DFT results

formula & symmetry & system & theory & remark & result \\
\hline
ZnCd$_5$S$_6$ & P3m1, #156 & +1% biaxial strain in the (0001) plane, other dimensions held & GGA-PBE & - & E$_{strain}$ 1.788 meV/atom; mean in-plane stress σ$_∥$ (positive = tensile) 1.145 GPa \\
GeSi$_3$C$_4$ & P3m1, #156 & -1% biaxial strain in the (0001) plane & PET-OMat-S (machine-learned potential) & - & E$_{strain}$ 3.723 meV/atom; mean in-plane stress σ$_∥$ (positive = tensile) -5.590 GPa \\
Cu$_6$TaTi & Pmm2, #25 & +1.2% shear strain between [100] and [001] & EAM (force field) & doubtful: it relaxed to a cell whose proportions differ from the given one's by over 8% & E$_{strain}$ 0.169 meV/atom; shear stress 0.349 GPa \\
Rb4SnO4 & P-1 & +3% uniaxial strain along [100], other dimensions held & WC & - & E$_{strain}$ 3.483 meV/atom; uniaxial normal stress (compression negative) 1.614 GPa \\
HgCa$_2$Sb & Fm$\bar{3}$m, #225 & +3% biaxial strain in the (111) plane, other dimensions held & LDA & doubtful & E$_{strain}$ 14.43 meV/atom \\
RuB4 & Pnnm & +1.2% uniaxial strain along [100] & PET-OMAD-S (machine-learned potential) & - & E$_{strain}$ 0.940 meV/atom; uniaxial normal stress (compression negative) 2.937 GPa \\
SnGe$_2$SiO$_8$ & Pmmm, #47 & +0.75% biaxial strain in the (001) plane & MACE-MPA-0 (machine-learned potential) & - & E$_{strain}$ 2.166 meV/atom; mean in-plane stress σ$_∥$ (positive = tensile) 4.543 GPa \\
HgCdS$_2$ & P$\bar{4}$m2, #115 & -2% uniaxial strain along [110] & MACE-MPA-0 (machine-learned potential) & - & E$_{strain}$ 0.660 meV/atom; uniaxial normal stress (compression negative) -0.378 GPa \\
PdHf$_2$H$_2$ & I4/mmm, #139 & +3% biaxial strain in the (001) plane, other dimensions held & SevenNet-l3i5 (machine-learned potential) & - & E$_{strain}$ 19.94 meV/atom; mean in-plane stress σ$_∥$ (positive = tensile) 8.013 GPa \\
AlCuSiSe$_4$ & I$\bar{4}$, #82 & -1.5% biaxial strain in the (001) plane & PET-OMat-S (machine-learned potential) & - & E$_{strain}$ 2.274 meV/atom; mean in-plane stress σ$_∥$ (positive = tensile) -1.051 GPa \\
AlB2-type TiB2 & P6/mmm & -2% biaxial strain in the (11-20) plane & SevenNet-0 (machine-learned potential) & - & E$_{strain}$ 9.802 meV/atom; mean in-plane stress σ$_∥$ (positive = tensile) -9.414 GPa \\
SnCd$_3$Pt$_3$Sb & Pm, #6 & +2% biaxial strain in the (100) plane, other dimensions held & GGA-PBE & - & E$_{strain}$ 8.066 meV/atom; mean in-plane stress σ$_∥$ (positive = tensile) 3.099 GPa \\
NbZr$_2$HfO$_8$ & P$\bar{4}$m2, #115 & -3% biaxial strain in the (110) plane & PET-OMat-S (machine-learned potential) & - & E$_{strain}$ 25.10 meV/atom; mean in-plane stress σ$_∥$ (positive = tensile) -12.93 GPa \\
Ba$_4$Zn$_2$AsPBi$_2$ & Cm, #8 & -1.5% biaxial strain in the (001) plane & PET-OMat-S+D3(BJ) (machine-learned potential) & - & E$_{strain}$ 2.885 meV/atom; mean in-plane stress σ$_∥$ (positive = tensile) -0.918 GPa \\
Pt2Cu3 & R-3m & +2% biaxial strain in the (11-20) plane, other dimensions held & PET-OMat-S (machine-learned potential) & - & E$_{strain}$ 12.90 meV/atom; mean in-plane stress σ$_∥$ (positive = tensile) 7.174 GPa \\
ZrCdY$_2$O$_6$ & P2$_1$/c, #14 & +3% uniaxial strain along [100] & GGA-PBE & - & E$_{strain}$ 1.175 meV/atom; uniaxial normal stress (compression negative) 1.068 GPa \\